DFT results

free-standing wurtzite (P6_3mc) GaN(0001) slab with 2 cation layers, 2×2 cell, with 1 × (N³⁻ added on the positive face and N³⁻ taken off on the negative face) per 35 Å² cell, faces named by its polarization as cut | r²SCAN+rVV10 (remark: not checked against measurements; the film left that phase as it relaxed, and what it became depends on the search; the phase may yet survive in DFT) | effective CN in cation plane 1, counted from the surface toward which the polarization points 3.8 | effective CN in cation plane 2, counted from the surface toward which the polarization points 2.8
α-quartz SiO2(0001) with 9.7 F per nm², etch step (*O)SiF3 + HF(g) + HF(g) → *OH + HF(g) + SiF4(g) (HF breaking the last Si-O back bond, with a second HF as the proton's relay; once the site has reacted with 1 HF), 1.44 nm² cell | HSE06-D3(BJ)//r²SCAN+rVV10 (remark: r2SCAN+rVV10 missed its lab check on barriers; a higher saddle may lie on the way; the saddle covers only a later part of the step) | transition state energy E_TS referenced to the free reactants 0.94 eV
monoclinic HfO2 (P21/c), S on O's site, on the O site with 3 Hf neighbours at a mean 2.08 Å, net spin 1 μB at charge +1 and 0 μB at charge 0 | r2SCAN (remark: it has rearranged away from the named sites; one charge is never the lowest (negative U); the host also self-traps holes; such barriers missed their lab check, and real ones can be far lower) | classical h⁺ capture barrier (CCD curve crossing, q_initial = 0) 0.00 eV | Marcus barrier for hole capture in charge state 0 0.01 eV
substitutional C on the Si site at the Si-terminated CoSi2(111)/Ru(0001) coincidence interface, one solute per 0.86 nm² of interface, lattice-matched at 7:13 surface cells with a 5.2° twist, mismatch strain of 2% and 2% taken up by Ru | RPBE (remark: the same calculation in r2SCAN missed its lab check; an idealized interface, with no sites tried inside the Ru; the conductor would break within itself first) | Rice-Wang change in cleavage work per impurity atom (negative when embrittling), impurity left on the CoSi2 side of the cleaved interface 0.34 eV
gaseous Hf(NEtMe)3, name: tris(ethylmethylamido)hafnium | ωB97M-V without VV10//ωB97X-D3(BJ) (remark: not checked against measurements) | isotropic static electronic polarizability 29.2 Å³
the gas-phase dissociation Nb(NtBu)(OH)3⁻ → Nb(NtBu)(OH)2⁻ + OH | ωB97M-V//ωB97X-D3(BJ) (remark: not checked against measurements) | 0 K dissociation energy 4.27 eV
wurtzite BeO, oxygen–beryllium divacancy (VO–VBe), minimum-energy configuration at every charge state | DD-r²SCAN (remark: not checked against measurements) | (0/−1) charge transition level above the VBM 6.62 eV | linear pressure coefficient of ε(0/-1) − E_VBM -14 meV/GPa | linear pressure coefficient of E_CBM − ε(0/-1) 65 meV/GPa
reaction SnHI(g) + e⁻ → SnI⁻(g) + H(g) | ωB97M-V//ωB97X-D3(BJ) (remark: not checked against measurements) | thermodynamic threshold (T = 0 K) 0.99 eV
InGaZnO4 (P2/m), W on Ga's site, with its cations ordered, in its lowest form at each charge | DD-r²SCAN (remark: not checked against measurements) | relaxation volume of the defect with charge +3, electron chemical potential at the VBM 15.9 Å³ | relaxation volume at charge +3, Fermi level at the bottom of the conduction band 26.9 Å³ | sensitivity of the defect formation energy to biaxial tensile strain in the (001) plane, charge state +3, electron chemical potential at the VBM 98 meV/% | strain derivative of the defect formation energy under uniaxial tension along [100], charge state +3, Fermi level at the VBM -3 meV/%
a-Al2O3 slab with 7.2 surface OH per nm², reaction C8H17S* + H* → OctSH at a full inhibitor layer of 1-octanethiol (bound by OctSH + OH* → C8H17S* + H2O; 4.5 per nm²), slab cell with a surface area of 1.11 nm² | transition-state theory on r²SCAN+rVV10 (remark: this method missed its lab check on layers' densities and losses; one patch of a glass that a learned potential made; the loss may only thin the layer; the saddle may be that of another motion; the slab has a lower form) | base-10 logarithm of the per-site net rate in s⁻¹ at 150 °C, assuming no competing reactions -0.3 | base-10 logarithm of the per-site net rate in s⁻¹ at 250 °C, assuming no competing reactions 2.4 | base-10 logarithm of the per-site net rate in s⁻¹ at 350 °C, assuming no competing reactions 4.2 | base-10 logarithm of the per-site net rate in s⁻¹ at 450 °C, assuming no competing reactions 5.5
Si, hydrogen interstitial adjacent to a substitutional tellurium atom (H_i–Te_Si), net charge +1 e | r2SCAN (remark: such values missed their lab check; one k-point can split like atoms by about 0.3 eV; the frozen core may make Si's shifts 10 to 20% too large) | initial-state shift in Si 2p core-electron binding energy (ΔCEBE) from its perfect-crystal value, for a single atom 0.8 Å from the defect center 0.08 eV | initial-state contribution to the Si 2p XPS binding-energy shift from the pristine crystal, averaged over 3 atoms 2.5 Å from the defect centre 0.14 eV | initial-state contribution to the Si 2p XPS binding-energy shift from the pristine crystal, averaged over 3 atoms 3.9 Å from the defect centre 0.14 eV | initial-state contribution to the Si 2p XPS binding-energy shift from the pristine crystal, averaged over 3 atoms 4.1 Å from the defect centre 0.93 eV | initial-state contribution to the Si 2p XPS binding-energy shift from the pristine crystal, averaged over 3 atoms 4.5 Å from the defect centre 0.15 eV | initial-state contribution to the Si 2p XPS binding-energy shift from the pristine crystal, averaged over 6 atoms 4.6 Å from the defect centre 0.36 eV
Lu,Ta:Hf0.5Zr0.5O2, orthorhombic Pbcn, 6.25% Lu + 6.25% Ta on cation sites, stress-free, Hf14Zr14Lu2Ta2O64 SQS supercell, one configuration | r²SCAN+rVV10 (remark: not checked against measurements) | shortest axis of the pseudocubic unit cell 4.946 angstrom | intermediate pseudocubic lattice constant 5.209 angstrom | length of the longest pseudocubic cell edge 5.706 angstrom
gaseous Ge(OH)3, name: trihydroxogermanium | ωB97M-V//ωB97X-D3(BJ) (remark: not checked against measurements) | IE_v 8.93 eV | adiabatic ionization energy 7.69 eV | vertical electron affinity 1.54 eV | EA_ad 2.54 eV | vertical detachment energy of the anion 3.31 eV
anatase TiO2 (I4_1/amd), zinc interstitial (Zn_i) | DD-RSH-CAM | nearest-neighbour Zn–O distance, charge state +2 1.94 angstrom | nearest-neighbour Zn–O distance, charge state +1 1.95 angstrom
oxygen vacancy in amorphous mixed Ga–Zn oxide, metal ratio Ga:Zn = 1:2 | HSE06 (relaxed in HSE06) (remark: a learned potential made the glass; probably too shallow; leaves out levels buried in the valence band) | standard deviation among sites of the filled Kohn-Sham defect level, charge state 0 0.28 eV
dissociation of gas-phase LaCl3⁺ into LaCl2⁺ and Cl | ωB97M-V//ωB97X-D3(BJ) (remark: not checked against measurements) | 0 K dissociation energy 1.12 eV
Mo(110) with half a monolayer of O adsorbed at three-fold hollows in a (2×1) pattern, surface Mo atom (bonded to H, O and 10 Mo; 1.2 Å below the adsorbate-free surface's top heavy atom) beside reacted imidazole (split into C3H3N2 (on Mo) and H (on Mo)), coverage 0.89 × 10¹⁴ cm⁻² | PBEsol ΔSCF on r²SCAN+rVV10 geometries (remark: its lab check passed, but had no case like this; other products may be lower) | Fermi-referenced Mo 3d5/2 XPS binding energy calibrated to a single measured peak 228.00 eV | molybdenum 3d5/2 core-electron binding energy shift (ΔCEBE) from the same level in the substrate 0.11 eV
gas-phase dissociation Si(SiMe3)F2 → Si(SiMe3)F + F | ωB97M-V//ωB97X-D3(BJ) (remark: not checked against measurements) | ΔE_diss(0 K) 5.47 eV
LiBaGe2 (Pnma), r²SCAN geometry, b < a < c setting | PBEsol | ρ₀λ product along a (constant mean free path approximation) 23.8 ×10⁻¹⁶ Ω m² | (ρ₀λ)_b, constant mean free path 28.6 ×10⁻¹⁶ Ω m² | ρ₀λ product along c (constant mean free path approximation) 223 ×10⁻¹⁶ Ω m² | ratio λ/⟨σ⟩ of mean free path to direction-averaged conductivity (constant λ) 36.8 ×10⁻¹⁶ Ω m²
an isolated pair of neutral B and Rb atoms, lowest electronic state found, positive if the Rb end is positive | scalar-relativistic r²SCAN | electric dipole moment μ(r = 1.5 Å) 6.95 D | electric dipole moment μ(r = 1.6 Å) 6.99 D | electric dipole moment μ(r = 1.8 Å) 7.02 D | electric dipole moment μ(r = 2 Å) 7.18 D | electric dipole moment μ(r = 2.2 Å) 7.57 D | electric dipole moment μ(r = 2.4 Å) 8.17 D
reconstructed clean β-Ga2O3(010) surface after replacement of 5.1 O atoms per nm² with 2 F each, A = 1.37 nm² per surface cell | HSE06//r²SCAN+rVV10 (remark: a rebuilt layer, which a real surface needn't reach) | ΔE_vac vs. the unmodified surface (referenced to the potential deep in the slab) 0.14 eV
YAl3N4 (Cm), yttrium-site tungsten (WY), ordered structure, atoms exchanged with the bulk elements | rev-vdW-DF2 with HSE06 band edges (remark: not checked against measurements) | energy of defect formation with the Fermi level at the gap centre 2.24 eV | defect charge state q (E_F at midgap) 2 e
CO adsorbed on Si-terminated tetragonal WSi2(112), lateral cell area: 1.24 nm² | r²SCAN+rVV10//rev-vdW-DF2 (remark: not checked against measurements) | coverage-averaged adsorption energy at 0.8/nm², per adsorbate, negative when stable -0.82 eV
a-Si3N4 with 4.3 NH2/nm² and 4.3 NH/nm², tetrakis(dimethylamido)hafnium adsorbed on a full inhibitor layer of benzotriazole (bound by benzotriazole + NH2* → C6H4N3* + NH3; 3.4 per nm²), slab cell with a surface area of 1.16 nm² | transition-state theory on optB88-vdW//r²SCAN+rVV10 (remark: not checked against measurements; one patch of a glass that a learned potential made; the slab has a lower form; with estimated vibrations) | common logarithm of k_des in s⁻¹ for the molecularly adsorbed species leaving intact at 150 °C 9.1 | common logarithm of k_des in s⁻¹ for the molecularly adsorbed species leaving intact at 250 °C 11.1 | common logarithm of k_des in s⁻¹ for the molecularly adsorbed species leaving intact at 350 °C 12.3
oxygen-vacancy–fluorine complex near the interface of an amorphous Al2O3 film on amorphous InGaZnO4, within non-crystalline InGaZnO4, 0.2 Å from interface no. 1 | HSE06 (remark: one site in one model; a lower structure may be missing; includes a wider rearrangement of the stack; not checked against measurements) | F binding energy relative to interstitial F 6.3 Å into a-InGaZnO4, positive if bound, E_F at the CBM of a-InGaZnO4 1.74 eV
gas-phase reaction Hf(CH3O)3Cp + Si(OH)(CH3)(OSiH3)2 → Hf(OSi(CH3)(OSiH3)2)(CH3O)2Cp + CH3OH, second reactant: a molecular model of a silanol beside a methyl; surface modeled: a low-k organosilicate | PBE0-D3(BJ)//ωB97X-D3(BJ) (remark: not checked against measurements) | Δ_rH(298 K) -37.9 kJ/mol
Ru(CH3C(O)CHC(CH2)O)(acac)(CO)2 adsorbed on Ru(0001) precovered with 15.7 Si per nm², 1.59 nm² cell, acac: acetylacetonate | rev-vdW-DF2 (remark: this method missed its lab check on clean surfaces; an adsorbed state may be short-lived; the search may have missed a lower arrangement of the layer) | formation energy ΔE_f with respect to solid ruthenium and gaseous CH4, H2O and H2 11.60 eV | ΔΔE_ads vs. clean surface (positive = weaker binding) 1.09 eV
the second transition state in the aqueous cleavage of the Si-O bond of Si(OSiH3)2(OH)-OH (a cluster model of SiO2) by H3PO4, 3 further explicit waters, etchant at 1 mol/L, associative path; at this point: H transfer | B3LYP-D4/C-PCM | Si–O(leaving group) distance 1.700 angstrom | magnitude of the unstable-mode frequency 321 1/cm
excess hydrogen atom in a-Pd78Cu6Si16, most stable site in one supercell, with Pd atoms at 1.80, 1.84, 1.92 and 1.99 Å | r2SCAN (remark: a learned potential made the glass) | partial charge on hydrogen from Bader analysis -0.07 e | partial atomic volume Ω_H (rough estimate) 2.6 Å³ | maximum host-atom displacement d_max (found for palladium) 0.05 angstrom
perovskite-type SrTiO3/SrZrO3 superlattice with (111) interfaces, 2 and 2 cation planes in turn, stress-free, space group Pc, pseudocubic axes a ≤ b ≤ c, single domain at 0 K and fixed strain | PBEsol (remark: the same calculation in r2SCAN+rVV10 missed its lab check; omits the quantum motion that keeps real SrTiO3 non-polar) | relative permittivity perpendicular to the layers, evaluated between ±1 MV/cm 89.9 | polarization induced by 1 MV/cm (normal to the layers, in the stiffer sense) 7.81 μC/cm² | energy density stored at 1 MV/cm (normal to the layers, in the stiffer sense) 3.84 J/cm³ | polarization induced by 1 MV/cm (normal to the layers, in the softer sense) 7.94 μC/cm² | energy density stored at 1 MV/cm (normal to the layers, in the softer sense) 3.93 J/cm³
wurtzite GaN with Zn on 4.17% of the cation sites and Ta on 2.08% of the cation sites, stress-free, one quasi-random Ga45Zn2TaN48 cell | r²SCAN+rVV10 | effective coordination number (ECN) of Ga 4.0 | average bond length l_av of Ga 1.944 angstrom | effective coordination number (ECN) of Zn 4.0 | average bond length l_av of Zn 2.019 angstrom | effective coordination number (ECN) of Ta 4.0 | average bond length l_av of Ta 1.945 angstrom
ordered Ge0.25Si0.75 (P-4m2), silicon-site ruthenium (RuSi), ordered alloy, Wyckoff position 1c coordinated by 4 Si atoms at 2.36 Å on average | HSE06 (remark: a further charge may be stable; this method missed its lab check) | only stable charge state 0.00 e